DFT results

* α-quartz SiO₂(101̄0) with 7.6 vicinal silanols per nm², band of the bend of OH bonded to Si (one mode per cell) at the reacting site before the step O-H* + SiMe3(NMe2) → O-SiMe3* + HNMe2, 1.3 nm² cell: rev-vdW-DF2 (remark: not checked against measurements) out-of-plane IR intensity per cell 17 km/mol
* indium gallium oxide (amorphous, 2 In per 1 Ga), Ga atom (bonded to 5 O; to 4 O without the defect; 2.50 Å from the defect) at interstitial H (charge -1; as a hydroxyl; nearest metals Ga at 2.5 Å, In at 2.5 Å, In at 2.9 Å, In at 2.9 Å and Ga at 2.9 Å): r2SCAN (remark: not checked against measurements; a learned potential made the glass; metals trap two of the electrons, and in HSE06 such forms are almost never as stable as charge +1; includes a lasting rearrangement of the glass; without the cell's charged background, about 0.2 eV higher per unit of positive charge; with the core hole its sign may differ) ΔE_B(Ga 1s, initial state) with respect to the pristine-film Ga average 0.15 eV, ΔE_B(Ga 1s, initial state) with respect to the same site in the defect-free cell -0.14 eV